P31c Si3N4(10-10)/Fm-3m Na2S(110) heterojunction
functional: r²SCAN+rVV10 with HSE06 band edges
barrier height for holes going from Si3N4 to Na2S: -0.55 eV
barrier height for electrons going from Na2S to Si3N4: 2.01 eV

P-3m1 Ba3MgNb2O9(0001) on C2/c Ta2O5(100)
functional: r²SCAN+rVV10 with HSE06 band edges
barrier height for holes going from Ba3MgNb2O9 to Ta2O5: 1.66 eV
barrier height for electrons going from Ta2O5 to Ba3MgNb2O9: 1.23 eV

Fd-3m Ge(110)/F-43m ZnSe(110) heterojunction
functional: r²SCAN+rVV10 with HSE06 band edges
barrier height for holes going from Ge to ZnSe: 1.55 eV
experiment: the interface of Ge with ZnSe: valence band offset 1.52 eV (Ge's edge is the higher)

I-42d CuInSe2(110) on P-4m2 Ga2AsP(100) [zincblende (110)]
functional: r²SCAN+rVV10 with dielectric-dependent hybrid r²SCAN band edges
remark: not checked against measurements
barrier height for holes going from CuInSe2 to Ga2AsP: -0.03 eV
barrier height for electrons going from Ga2AsP to CuInSe2: -1.10 eV

P41212 SiO2(001)/R3m InSe(0001) heterojunction
functional: r²SCAN+rVV10 with HSE06 band edges
barrier height for holes going from SiO2 to InSe: -3.22 eV
barrier height for electrons going from InSe to SiO2: 3.22 eV

I-42d AgAlSe2(110)/I-42d CdGeAs2(110) heterojunction, coincidence cell 3
functional: r²SCAN+rVV10 with dielectric-dependent hybrid r²SCAN band edges
remark: this method missed its lab check
barrier height for holes going from AgAlSe2 to CdGeAs2: -1.28 eV
barrier height for electrons going from CdGeAs2 to AgAlSe2: 1.05 eV

P-4m2 InGaAs2(100) [zincblende (110)]/F-43m GaAs(110) heterojunction
functional: r²SCAN+rVV10 with dielectric-dependent hybrid r²SCAN band edges
remark: not checked against measurements
barrier height for holes going from InGaAs2 to GaAs: 0.16 eV
barrier height for electrons going from GaAs to InGaAs2: -0.60 eV

Fm-3m PbSe(111)/Pmn21 Ag3AsS4(010) heterojunction
functional: r²SCAN+rVV10 with HSE06 band edges
barrier height for holes going from PbSe to Ag3AsS4: 1.54 eV

F-43m NbRuSb(100)/Cmce Ba5Sb4(100) heterojunction
functional: r²SCAN+rVV10 with HSE06 band edges
barrier height for holes going from NbRuSb to Ba5Sb4: -0.18 eV
barrier height for electrons going from Ba5Sb4 to NbRuSb: 0.10 eV

P-3m1 BaMg2Bi2(10-11) on Pnma Mg2SiO4(100)
functional: r²SCAN+rVV10 with HSE06 band edges
barrier height for holes going from BaMg2Bi2 to Mg2SiO4: 4.72 eV
barrier height for electrons going from Mg2SiO4 to BaMg2Bi2: -1.49 eV

R-3c CaCO3(0001)/Fm-3m Xe(111) heterojunction
functional: r²SCAN+rVV10 with HSE06 band edges
barrier height for holes going from CaCO3 to Xe: 0.81 eV
barrier height for electrons going from Xe to CaCO3: 0.97 eV

R3m Ga3PO7(11-20)/R-3m CuInO2(01-12) heterojunction
functional: r²SCAN+rVV10 with HSE06 band edges
barrier height for holes going from Ga3PO7 to CuInO2: -3.17 eV
barrier height for electrons going from CuInO2 to Ga3PO7: 0.61 eV